DFT results

[HSE06 hybrid DFT] Al2WTi2 (C2/m, #12): calculated bandgap = 0.00 eV
[DFT (PBEsol)] NiPt2Ti3Si3 (Cm, #8) (remark: doubtful): effective mass of electrons = 0.53 m₀
[DFT-LDA] ordered Na0.5Li0.5RuO3 (C2, #5) (remark: doubtful: it includes the strain energy of another functional's geometry): E_f = -1.50 eV per atom
[DFT (PBEsol)] Co4Sc5Si (P4/mmm, #123): density ρ = 5.370 g/cc, mean nearest-neighbour distance = 2.665 Å, unit-cell edge length a = 3.114 Å, lattice parameter c = 15.58 Å, mean distance between the silicon site and the 12 closest atoms = 2.894 Å
[TM] RhThAs (F-43m, #216): V/N = 22.3 Å^3/atom
[r2SCAN meta-GGA] ZnCdHgSe3 (Imm2, #44): compression modulus = 55 GPa
[vdW-DF-cx] AgFeSc2 (P4/mmm, #123): mean density of states in a window of roughly ±0.2 eV centred on EF = 0.539 states/eV per atom, Fermi velocity averaged over the Fermi surface = 4.389 10⁵ m/s
[BEEF-vdW] Cu3Mo (Pmmn, #59): mean density of states in a window of roughly ±0.4 eV centred on EF = 0.921 states/eV per atom
[MVS] Sr4SeTe3 (Cmmm), -2.4% uniaxial strain along [100]: calculated bandgap = 2.37 eV
[r2SCAN+D3(BJ)] C4H4GaI3N2 (P-1, #2), pressure: 2 GPa (remark: without LO-TO splitting): highest optical phonon frequency at Γ = 3206 cm-1
[MACE-MPA-0 (machine-learned potential)] Ni2RuCdC (P4/mmm, #123): V/N = 12.3 Å^3/atom
[HSE06+D3] C6H8B2Te4 (P-1, #2), pressure: 1 GPa: calculated bandgap = 2.05 eV
[N12] Zr3AlC (Pm-3m), -0.5% biaxial strain in the (001) plane: V/N = 17.8 Å^3/atom
[r2SCAN meta-GGA] ordered Hf0.5Zr0.5As0.5P0.5 (P-6m2, #187): unit-cell edge length a = 3.737 Å, lattice parameter c = 12.63 Å, density ρ = 8.168 g/cc, mean nearest-neighbour distance = 2.624 Å
[HSE06 hybrid DFT] ordered Ta0.5Nb0.5Al3 (Amm2, #38): calculated bandgap = 0.00 eV
[DFT (PBEsol)] Fe4PtPdNi2 (Cmmm), at 2.5 GPa: mean density of states in a window of roughly ±0.2 eV centred on EF = 0.606 states/eV per atom, spin polarisation in the vicinity of the Fermi level = -44.44 %, largest local spin magnetic moment μ_spin = 2.683 μB, local orbital moment on the most magnetic species = 0.050 μB
[r2SCAN+D3(BJ)] TiSHCl (R3m, #160), (0001) biaxial strain, ε∥ = +1.6%, ε⊥ = 0: hole effective mass (harmonic mean over directions) = 1.189 m₀, total energy per atom referenced to zero strain = 5.598 meV/atom, mean in-plane stress σ∥ (positive = tensile) = 3.718 GPa
[GW (G0W0 from PBEsol)] GaSeBr7 (Pc, #7), uniaxial strain ε = -1% along [100]: calculated bandgap = 3.69 eV
[DD-RSH-CAM] LaAuS2 (Pnnm): calculated Eg^dir = 2.790 eV
[DFT (PBEsol)] Cu2Ga2Sr3O5Se2 (I4/mmm, #139), uniaxial strain ε = +1% along [100]: V/N = 14.8 Å^3/atom
[PET-OMAD-S+D3(BJ) (machine-learned potential)] ordered HgBe2Se0.5Te2.5 (P3m1, #156): V/N = 23.9 Å^3/atom
[EAM (force field)] Zr2CoNi (Amm2), -2% uniaxial strain along [001] (remark: doubtful: it relaxed to a cell whose proportions differ from the given one's by over 8%): total energy per atom referenced to zero strain = 3.565 meV/atom, uniaxial normal stress (compression negative) = -3.647 GPa
[SevenNet-l3i5 (machine-learned potential)] ordered BeSiP0.5As1.5 (C2, #5): compression modulus = 89 GPa
[EAM (force field)] Ni5Co3 (P4/mmm, #123): C44 = 115.7 GPa, νH = 0.313, polycrystalline longitudinal elastic wave velocity vl = 5.641 km s⁻¹, shear sound speed (polycrystalline) = 2.944 km s⁻¹, Debye temperature (elastic) = 441.1 K